{"compound": "Pt₅Mn₄", "space_group": "I4/mmm", "method": "DFT (PBE)", "largest site-resolved magnetic moment [μB]": 3.67, "magnetization [T]": 0.00, "modulus of the electron spin polarization P(EF) [%]": 0.0, "lowest energy among non-FM spin configurations, referenced to FM [meV per magnetic atom]": -315}
{"compound": "MnLiF₃", "space_group": "R3c", "method": "r²SCAN+U", "largest site-resolved magnetic moment [μB]": 4.23, "magnetization [T]": 0.00, "lowest energy among non-FM spin configurations, referenced to FM [meV per magnetic atom]": -15}
{"compound": "CrLi₂Cl₄", "space_group": "C2/m", "method": "DFT (PBE)", "largest site-resolved magnetic moment [μB]": 3.34, "magnetization [T]": 0.00, "lowest energy among non-FM spin configurations, referenced to FM [meV per magnetic atom]": -19}
{"compound": "Cu₂IO₆", "space_group": "C2/c", "method": "r²SCAN+rVV10", "largest site-resolved magnetic moment [μB]": 0.64, "magnetization [T]": 0.00, "lowest energy among non-FM spin configurations, referenced to FM [meV per magnetic atom]": -6.5}